| formula | space group | case | theory | shortest S-Ti distance [Å] | shortest S-Al distance [Å] | distance of S from the nearest ideal Ti site [Å] |
|---|---|---|---|---|---|---|
| tetragonal TiAl₃ (titanium trialuminide) | I4/mmm, no. 139 | Sᵢ defect, energetically preferred site, S with 2 Ti and 4 Al neighbors | DFT-r2SCAN | 2.18 | 2.24 | 1.91 |